Simulation summary

elpasolite GaKCs2F6 by HSE06 hybrid DFT => E_f -2.95 eV per atom
Al2Co3Ge2 [Immm] by PET-OMat-S (machine-learned potential) => E_f -0.36 eV per atom
SrAgBi [I41md] by HSE06 hybrid DFT => E_f -0.63 eV per atom
Nb2Si [I4/mcm] by HSE06 hybrid DFT => E_f -0.70 eV per atom